Task: estimate the rev-vdW-DF2//r²SCAN+rVV10 result for trichloro(cyclopentadienyl)hafnium adsorbed on a full inhibitor layer of aniline (bound by aniline + OH* → C6H6N* + H2O; 4.2 per nm²), less one molecule per cell, on amorphous HfO2 surface bearing 6.7 OH groups per nm² (supercell area of 1.19 nm²) (remark: not checked against measurements; one patch of a glass that a learned potential made).
Answer: energy of molecular adsorption, with negative values meaning bound -0.64 eV

Task: estimate the r²SCAN+rVV10 result for the reaction N-H* + HfCp(NMe2)3 → N-Hf(C5H5)(NMe2)2* + HNMe2 (HfCp(NMe2)3 = (cyclopentadienyl)tris(dimethylamido)hafnium) on NH-terminated TiN(111) (a full NH monolayer on the sites of the next N layer) (supercell area of 0.93 nm²).
Answer: r(Hf–N) for the bond formed, product structure 2.08 Å